Compound & Symmetry & System & Functional & Result \\
\hline
HfTaNb2N4 & P2/m & at 2.5 GPa & LDA & electronic density of states near the Fermi level (within about 0.2 eV) 0.371 states/eV per atom \\
L11 PtCu & R-3m & +2% biaxial strain in the (0001) plane, other dimensions held & PBEsol & electronic density of states near the Fermi level (within about 0.2 eV) 0.489 states/eV per atom; average electron speed at the Fermi level 6.572 10⁵ m/s \\